DFT results

AlNaS2 (Pna21) / r2SCANh / volume: 22.8 Å³ per atom
LuTlCsF5 (C2221) / GGA-PBE / formation energy: -3.14 eV per atom
CoSrO2 (Cmcm) / r2SCAN+U / lead of parallel spins over the best other order: -78 meV per magnetic atom
anatase HfO2 (I41/amd) / GGA-PBE / net magnetic moment: 0.00 μB per atom